Calculated properties

With GGA-PBEsol, we obtain for the band of the antisymmetric N-C stretch of CH3 bonded to N (mixed with the rock of CH3 bonded to N; the lower in wavenumber of 2 such; one mode per cell) at the reacting site before the step O-Hf(C5H5)(NMe2)2* → O-HfH(C5H5)(NMe2)* + MeN=CH2 (earlier: HfCp(NMe2)3 binds at O-H and loses NMe2 as HNMe2) on hydroxylated α-cristobalite SiO2(101) (single silanols, 4.9 OH/nm²) (A_cell = 1.6 nm²) (remark: not checked against measurements) an infrared intensity (per cell, field normal to the surface) of 0.5 km/mol.